DFT results

N12-SX gives a (111) film of Cs2MnBr6 (about 12 Å thick (on the ordered crystal's own axes), with Tl for the outermost Cs) an E_vac − E_VBM of 7.2 eV. PBEsol predicts that the (11-20) surface of AuCuSn2 in R-3 (11.0 Å film) has a calculated band-gap energy of 0.0 eV. TM predicts that a neutral magnesium-site vacancy (7-fold site) in Mg8Pd2Sn3 in Cmmm, no. 65 (26-site supercell, all Δμ = 0 relative to the elemental phases) (remark: doubtful: it includes the strain energy of another functional's geometry) has a defect formation enthalpy ΔH_f of 1.4 eV. mBEEF gives the (100) N5Nb3Ti2 surface in C2/m, no. 12 (10.2 Å thick) a workfunction of 3.2 eV. r2SCAN+rVV10 gives a 2D sheet of F2ORe in C2/m, no. 12 (1-layer slab) a cleavage energy E_cl of 0.3 J/m2. HISS predicts that AlMgNbRu in F-43m, no. 216 has a calculated band-gap energy of 1.0 eV. r2SCAN+SOC gives the (100) surface of AlSnS2 in I4/mcm (11.7 Å film) (remark: doubtful) a mean density of states in a window of roughly ±0.2 eV centred on E_F of 0.216 states/eV per atom. LDA gives substitutional bismuth on the sulfur site in beta-gallium(II) sulfide (sublattice concentration 1/16) (remark: doubtful: it includes the strain energy of another functional's geometry) a substitution energy of 2.7 eV. LDA gives S3Se9Ta4 in Pm, no. 6 a mean density of states in a window of roughly ±0.4 eV centred on E_F of 0.224 states/eV per atom. PBEsol predicts that MgZn2Se3 in I-4m2 has a lowest zone-center optical phonon frequency (negative if imaginary) of 60.75 1/cm. rev-vdW-DF2 predicts that substitutional tin on the silicon site in RhSiV6 in Pm-3, no. 200 (sublattice concentration 1/4) has a mean density of states in a window of roughly ±0.4 eV centred on E_F of 1.129 states/eV per atom. PBEsol predicts that a (100)-oriented film of Fe3Pt (ca. 7 Å thick, outermost iron exchanged for manganese) has a net spin moment of 2.5 μ_B/atom. PBEsol gives a neutral Sr vacancy in Sr2MgS3 in P-3m1 (24-atom cell, from the pure elements) a defect formation enthalpy ΔH_f of 7.2 eV. HSE06 gives As3BaGe7P9 in P1, no. 1 a calculated band-gap energy of 1.5 eV. r²SCAN gives the (110) surface of HfRhPdSn in F-43m (4.6 Å film) a mean density of states in a window of roughly ±0.2 eV centred on E_F of 0.708 states/eV per atom. LDA gives Mg4O2S3SeTe2Zn4 in Pmm2, no. 25 (remark: doubtful: it includes the strain energy of another functional's geometry) a Zn8S3O2SeTe2–Mg8S3O2SeTe2 mixing energy (Pmm2 endmembers as reference) of 11.00 meV/atom. PBEsol predicts that substitutional arsenic on the germanium site in Co3Ga2Ge in Cmmm, no. 65 (sublattice concentration 1/4) has an a of 4.036 angstrom, a lattice constant b of 12.14 angstrom, a c of 2.855 angstrom, an average distance from the dopant site to its 8 nearest neighbors of 2.416 angstrom and a ΔV_atom/V_atom of 0.569 %. r2SCAN+rVV10 predicts that a 2D sheet of HfS2Se2Ta in Cm, no. 8 (1-layer slab) (remark: doubtful) has a workfunction of 5.0 eV. PBEsol gives eta-AuSn4 in Ccce, no. 68 a mean density of states in a window of roughly ±0.2 eV centred on E_F of 0.423 states/eV per atom. PBEsol predicts that a neutral aluminum-site vacancy (site 3 of 3) in Al4Pt3TiY2 in P-4m2, no. 115 (simulation box of 30 atoms) has a mean density of states in a window of roughly ±0.4 eV centred on E_F of 0.713 states/eV per atom. MS-PBEl predicts that the (11-20) surface of Zr4InC2S in P-6m2 (8.4 Å film) (remark: doubtful: it includes the strain energy of another functional's geometry) has a surface formation energy of 2.1 J/m2. r²SCAN predicts that substitutional lutetium on the hafnium site (site 2 of 2) in CaHf4O12Sr3 in Pm, no. 6 (sublattice concentration 1/8) has a total spin magnetic moment of the cell of 0.965 μ_B and a largest atomic spin magnetic moment of 0.121 μ_B. HISS gives a (100) film of Pd4Au4Bi (about 9 Å thick (on the ordered crystal's own axes)) a calculated band-gap energy of 0.0 eV. HSE06 gives a neutral magnesium antisite on the cadmium site in CdMgTe2 in Pmn21, no. 31 (32-site supercell, all Δμ = 0 relative to the elemental phases) (remark: doubtful: it includes the strain energy of another functional's geometry) a defect formation enthalpy ΔH_f of -0.9 eV.